With DFT (r2SCAN), we obtain for hexagonal MnAgAs (space group P6_3mc) a formation enthalpy of -0.1 eV per atom.
Calculations on Cs2CaI2Br2 (space group I4/mmm) with HSEsol yield a net magnetization of 0.0 Bohr magnetons per atom.